ZrTa<sub>2</sub>Ir<sub>9</sub> (P4/mmm, No. 123), neutral interstitial H atom (H<sub>i</sub>), 24-atom cell, from the pure elements by DFT-HSE06 (remark: doubtful: it includes the strain energy of another functional's geometry) => formation enthalpy 0.16 eV
Ga<sub>2</sub>AlP<sub>2</sub>As (P1, No. 1), neutral Ga vacancy (V<sub>Ga</sub>) (site 3 of 4), 24-atom cell, from the pure elements by DFT-HSE06 (remark: doubtful: it includes the strain energy of another functional's geometry) => formation enthalpy 4.95 eV
ordered Ta<sub>0.5</sub>Nb<sub>0.5</sub>C (P31m, No. 157), neutral interstitial Nb (Nb<sub>i</sub>), 36-atom cell, from the pure elements by DFT-HSE06 (remark: doubtful: it includes the strain energy of another functional's geometry) => formation enthalpy 0.79 eV
Hf3ZrC2S2 (P3m1), neutral Hf vacancy (site 2 of 3), 32-atom cell, from the pure elements by DFT-r2SCAN => formation enthalpy 3.91 eV
ScTi<sub>2</sub>Ru<sub>3</sub> (P4/mmm, No. 123), neutral Sc vacancy (V<sub>Sc</sub>), 54-atom cell, from the pure elements by MACE-MPA-0 (machine-learned potential) => formation enthalpy 3.68 eV
Ag2CuSiS4 (I-4), neutral Cu vacancy, 32-atom cell, from the pure elements by DFT (LDA) (remark: doubtful: it includes the strain energy of another functional's geometry) => formation enthalpy 1.59 eV
PtPdTe<sub>2</sub>Se<sub>2</sub> (Pc, No. 7), neutral Te on the Se site (Te<sub>Se</sub>) (next to 1 Pd, 2 Pt and 1 Te), 24-atom cell, from the pure elements by optPBE-vdW (remark: doubtful: it includes the strain energy of another functional's geometry) => formation enthalpy 0.15 eV
La<sub>5</sub>Ag<sub>2</sub>Sb (I4/mcm, No. 140), neutral interstitial N atom (N<sub>i</sub>), 32-atom cell, from the pure elements by DFT-PBEsol => formation enthalpy -2.63 eV
ordered ZnS<sub>0.125</sub>Se<sub>0.875</sub> (P3m1, No. 156), neutral Se vacancy (V<sub>Se</sub>) (site 7 of 7), 48-atom cell, from the pure elements by r2SCAN+D3(BJ)-ATM (remark: doubtful: it includes the strain energy of another functional's geometry) => formation enthalpy 4.06 eV
Sc<sub>5</sub>Te<sub>2</sub> (Cmcm, No. 63), neutral Sc vacancy (V<sub>Sc</sub>) (site 2 of 5), 28-atom cell, Sc-rich by DFT-HSE06 (remark: doubtful: it includes the strain energy of another functional's geometry) => formation enthalpy 0.20 eV
CdHg2Zn3Te6 (Cm), neutral Hg interstitial, 36-atom cell, from the pure elements by DFT-PBEsol => formation enthalpy 1.47 eV
CrAu<sub>3</sub> (I4/mmm, No. 139), neutral Cr vacancy (V<sub>Cr</sub>), 32-atom cell, Au-rich by MACE-MPA-0 (machine-learned potential) => formation enthalpy 0.45 eV
LaTa<sub>6</sub>Sn<sub>6</sub> (P6/mmm, No. 191), neutral Sn vacancy (V<sub>Sn</sub>) (site 1 of 3), 26-atom cell, from the pure elements by MACE-MPA-0 (machine-learned potential) => formation enthalpy 2.87 eV
Sc4NiCu3 (P4/mmm), neutral Sc vacancy (8-fold site), 32-atom cell, from the pure elements by DFT-r2SCAN => formation enthalpy 2.63 eV
Hf<sub>4</sub>ZrC<sub>2</sub>N<sub>3</sub> (I4mm, No. 107), neutral N vacancy (V<sub>N</sub>) (site 3 of 3), 50-atom cell, from the pure elements by DFT-r2SCAN (remark: doubtful) => formation enthalpy 3.61 eV
VWIr<sub>2</sub> (P4/mmm, No. 123), neutral interstitial He atom (He<sub>i</sub>), 32-atom cell, from the pure elements by vdW-DF3-opt1 (remark: doubtful: it includes the strain energy of another functional's geometry) => formation enthalpy 4.67 eV
ordered Cd<sub>0.875</sub>Hg<sub>0.125</sub>S<sub>0.25</sub>Se<sub>0.75</sub> (P3m1, No. 156), neutral S vacancy (V<sub>S</sub>) (next to 4 Cd), 32-atom cell, from the pure elements by DFT-PBEsol => formation enthalpy 2.87 eV
Zr<sub>2</sub>Mo<sub>3</sub>Si<sub>4</sub> (P2<sub>1</sub>/c, No. 14), neutral Si vacancy (V<sub>Si</sub>) (next to 5 Mo, 1 Si and 3 Zr), 36-atom cell, from the pure elements by PET-OMAD-S (machine-learned potential) => formation enthalpy 2.57 eV
In3AlNP3 (R3m), neutral Al vacancy (site 2 of 2), 48-atom cell, from the pure elements by DFT (LDA) (remark: doubtful: it includes the strain energy of another functional's geometry) => formation enthalpy 3.37 eV
KCdCO<sub>3</sub>F (P-6c2, No. 188), neutral Cd vacancy (V<sub>Cd</sub>), 42-atom cell, from the pure elements by optB88-vdW (remark: doubtful: it includes the strain energy of another functional's geometry) => formation enthalpy 5.16 eV
Y<sub>5</sub>Rh<sub>2</sub>Pt (Fmmm, No. 69), neutral Pt vacancy (V<sub>Pt</sub>), 32-atom cell, from the pure elements by DFT-PBEsol => formation enthalpy 3.42 eV
Sc4PtIn3 (P4/mmm), neutral Sc vacancy (12-fold site), 32-atom cell, from the pure elements by TM (remark: doubtful: it includes the strain energy of another functional's geometry) => formation enthalpy 1.74 eV
ordered YSc<sub>2.5</sub>In<sub>0.5</sub>N<sub>4</sub> (C2/m, No. 12), neutral N vacancy (V<sub>N</sub>) (next to 3 Sc and 3 Y), 32-atom cell, from the pure elements by MACE-MPA-0 (machine-learned potential) => formation enthalpy 3.31 eV
Hg3Zn3Se2Te4 (Pmm2), neutral Hg vacancy (site 2 of 3), 24-atom cell, from the pure elements by DFT-r2SCAN => formation enthalpy 1.01 eV